First-principles data

Calculations on the hydrogen-zirconium pair (H_i–Zr_La) in A-type La2O3 (charge +1, spin 1/2, about C1 symmetry, nucleus: O with 1 Zr at 2.17 Å and 3 La at 2.48 to 2.57 Å, 2.52 Å from the atom with the most spin) with r2SCAN on HSE06 geometries (remark: this charge is never the stable one) yield an eQV_zz/h at the ¹⁷O nucleus of -0.78 MHz and an integrated spin magnetization in the atom's Voronoi volume of 0.033 electrons. With r2SCAN on HSE06 geometries, we obtain for the niobium-lutetium pair (Nb_Hf–Lu_Hf) in monoclinic HfO2 (No. 14) (charge +1, spin 1/2, about C1 symmetry, nucleus: O with 3 Hf at 2.03 to 2.16 Å, 2.74 Å from the atom with the most spin) an eQV_zz/h at the ¹⁷O nucleus of -1.45 MHz and an integrated spin magnetization in the atom's Voronoi volume of 0.082 electrons. Calculations on the vacancy-scandium pair (Va_O–Sc_Hf) in HfZrO4 (No. 7) (polar orthorhombic phase, Hf and Zr in alternate (001) planes, charge 0, spin 1/2, on the O site with 2 Hf and 1 Zr at a mean 2.11 Å, about C1 symmetry, nucleus: O with 2 Hf at 2.02 to 2.20 Å and 1 Zr at 2.15 Å, 4.06 Å from the atom with the most spin) with r2SCAN on HSE06 geometries yield an eQV_zz/h at the ¹⁷O nucleus of 1.55 MHz and an integrated spin magnetization in the atom's Voronoi volume of 0.037 electrons. With r2SCAN on HSE06 geometries, we obtain for an iron dopant on an yttrium site (Fe_Y) in C-type Y2O3 (charge +2, spin 3/2, on the Y site with 6 O at a mean 2.28 Å, about S6 symmetry, nucleus: O with 1 Fe at 1.94 Å and 3 Y at 2.39 to 2.42 Å, 1.94 Å from the atom with the most spin, mean of 6 alike) an eQV_zz/h at the ¹⁷O nucleus of -6.56 MHz and an integrated spin magnetization in the atom's Voronoi volume of 0.017 electrons. Calculations on the zinc-tin pair (Zn_Ga–Sn_Ga) in β-Ga2O3 (charge +1, spin 1/2, on the Ga site with 4 O at a mean 1.84 Å and the Ga site with 6 O at a mean 2.00 Å, about Cs symmetry, nucleus: O with 2 Ga at 1.80 to 1.88 Å and 1 Zn at 1.87 Å, 2.99 Å from the atom with the most spin, mean of 2 alike) with r2SCAN on HSE06 geometries yield an eQV_zz/h at the ¹⁷O nucleus of 6.11 MHz and an integrated spin magnetization in the atom's Voronoi volume of 0.042 electrons. With r2SCAN on HSE06 geometries, we obtain for a lithium dopant on an aluminum site (Li_Al) in sapphire (Al2O3) (charge -1, spin 1/2, about C1 symmetry, nucleus: O with 3 Al at 1.80 to 1.86 Å and 1 Li at 2.23 Å, 2.69 Å from the atom with the most spin) an eQV_zz/h at the ¹⁷O nucleus of 3.58 MHz and an integrated spin magnetization in the atom's Voronoi volume of 0.032 electrons. Calculations on a scandium dopant on a hafnium site (Sc_Hf) in zircon-type HfSiO4 (charge 0, spin 1/2, about C1 symmetry, nucleus: O with 1 Si at 1.65 Å and 2 Hf at 2.18 to 2.27 Å, 2.45 Å from the atom with the most spin) with r2SCAN on HSE06 geometries (remark: a lower, rearranged state exists) yield an eQV_zz/h at the ¹⁷O nucleus of 2.80 MHz and an integrated spin magnetization in the atom's Voronoi volume of 0.206 electrons. Calculations on the hydrogen-chlorine pair (H_i–Cl_O) in monoclinic ZrO2 (No. 14) (charge -1, spin 1/2, on the O site with 3 Zr at a mean 2.09 Å, about C1 symmetry, nucleus: O with 4 Zr at 2.12 to 2.27 Å, 2.12 Å from the atom with the most spin) with r2SCAN on HSE06 geometries yield an eQV_zz/h at the ¹⁷O nucleus of -0.42 MHz and an integrated spin magnetization in the atom's Voronoi volume of 0.058 electrons. With r2SCAN on HSE06 geometries, we obtain for the nitrogen-nitrogen pair (N_O–N_O) in rock salt MgO (charge -1, spin 1/2, about D2h symmetry, nucleus: O with 6 Mg at 2.08 to 2.14 Å, 3.02 Å from the atom with the most spin, mean of 8 alike) an eQV_zz/h at the ¹⁷O nucleus of 0.21 MHz and an integrated spin magnetization in the atom's Voronoi volume of 0.004 electrons. With r2SCAN on HSE06 geometries, we obtain for the silicon-arsenic pair (Si_Ge–As_Ge) in tetragonal GeO2 (charge 0, spin 1/2, about C2v symmetry, nucleus: O with 2 Ge at 1.86 to 1.88 Å and 1 As at 1.95 Å, 1.95 Å from the atom with the most spin, mean of 2 alike) (remark: this charge is never the stable one) an eQV_zz/h at the ¹⁷O nucleus of 8.07 MHz and an integrated spin magnetization in the atom's Voronoi volume of 0.067 electrons. With PBEsol on HSE06 geometries, we obtain for an iridium dopant on a zinc site (Ir_Zn) in zincite (ZnO) (charge +1, spin 1, about Cs symmetry, nucleus: O with 3 Zn at 1.96 to 2.04 Å and 1 Ir at 2.01 Å, 2.01 Å from the atom with the most spin, mean of 2 alike) (remark: the sign means little, as η is near 1) an eQV_zz/h at the ¹⁷O nucleus of -3.11 MHz. With r2SCAN on HSE06 geometries, we obtain for Ge on Si's site next to interstitial Cu in alpha-quartz SiO2 (P3221) (charge +2, spin 1/2, about C1 symmetry, nucleus: O with 1 Si at 1.68 Å, 1 Ge at 1.78 Å and 1 Cu at 2.16 Å, 2.16 Å from the atom with the most spin) (remark: the sign means little, as η is near 1) an eQV_zz/h at the ¹⁷O nucleus of 5.59 MHz. Calculations on the zinc-germanium pair (Zn_In–Ge_In) in bixbyite In2O3 (No. 206) (charge +1, spin 1/2, on the In site with 6 O at a mean 2.18 Å and the In site with 6 O at a mean 2.19 Å, about C1 symmetry, nucleus: O with 1 Zn at 2.19 Å and 3 In at 2.26 to 2.43 Å, with the most spin) with r2SCAN on HSE06 geometries (remark: a lower, rearranged state exists) yield an eQV_zz/h at the ¹⁷O nucleus of -9.56 MHz and an integrated spin magnetization in the atom's Voronoi volume of 0.537 electrons. Calculations on a vanadium dopant on a titanium site in rutile (TiO2) (charge 0, spin 1/2, about C2v symmetry, nucleus: O with 3 Ti at 1.93 to 2.00 Å, 5.45 Å from the atom with the most spin, mean of 4 alike) with PBEsol on HSE06 geometries (remark: its structure isn't quite that of the measured centre; the sign means little, as η is near 1) yield an eQV_zz/h at the ¹⁷O nucleus of 0.96 MHz.